Compound; Case; Theory; Remark; Result
thermal ALD of ruthenium films on a (0001)-oriented Ru substrate by successive exposures to (EtCp)2Ru, O2 and CH3OH; doses: 10 Pa for 2 s then 100 Pa for 10 s then 100 Pa for 10 s, with 5 s purges; a mean-field microkinetic model on rev-vdW-DF2 (worse than guessing on published processes); "this model missed its lab check; the model has no sink for the precursor's carbon, so any that stays limits growth; no growth of Ru, with solid RuO2 favoured; that may be false, as this functional puts deposition too far uphill"; net per-cycle Ru growth at 100 °C 0.00 atoms/nm²
thermal ALD of RuSi on Ru/Si-terminated CsCl-type RuSi(110) from RuCp2, then Si2H6; doses: 10 Pa for 2 s then 100 Pa for 10 s, with 5 s purges; a mean-field microkinetic model on optB88-vdW//rev-vdW-DF2 (worse than guessing on published processes); "this model missed its lab check; growth from the precursor alone may be false; the model has no sink for the precursor's carbon, so any that stays limits growth; no growth of RuSi, with solid C favoured; that may be false, as this functional puts deposition too far uphill"; "net per-cycle Ru growth at 400 °C 0.00 atoms/nm²; net per-cycle Si growth at 400 °C 0.00 atoms/nm²"